Simulation summary

monoclinic Sr2SnS3 (space group C2/c) by GGA-PBEsol -> shortest interatomic distance d_min 2.642 Å
monoclinic Cd5HgO6 (space group C2/m) by r²SCAN -> shortest interatomic distance d_min 2.299 Å
monoclinic V2IrTe6 (space group C2/m) by r²SCAN -> shortest interatomic distance d_min 2.661 Å
monoclinic YPd2Au8 (space group C2/m) by r²SCAN -> shortest interatomic distance d_min 2.836 Å
monoclinic InGa2AlS6 (space group C2/c) by HSE -> shortest interatomic distance d_min 2.255 Å
monoclinic Ge2STe (space group P2_1/m) by HSE -> shortest interatomic distance d_min 2.371 Å
monoclinic Sc5SiS5 (space group C2/m) by r²SCAN -> shortest interatomic distance d_min 2.552 Å
SrScCuTe3 (space group P21/m) by HSE -> shortest interatomic distance d_min 2.679 Å